ordered PbSe0.5Te0.5 (R-3m, No. 166) by PBEsol => c33 69.58 GPa, c44 46.36 GPa, ν_H 0.257, polycrystalline longitudinal elastic wave velocity v_l 3.223 km s⁻¹, transverse sound velocity v_t of the polycrystalline aggregate 1.843 km s⁻¹, Debye temperature (elastic) 194.5 K
NaAgSc2Te4 (P4/mmm) by PBE => c33 110.1 GPa, c44 17.07 GPa, ν_H 0.301, polycrystalline longitudinal elastic wave velocity v_l 3.825 km s⁻¹, transverse sound velocity v_t of the polycrystalline aggregate 2.042 km s⁻¹, Debye temperature (elastic) 226.7 K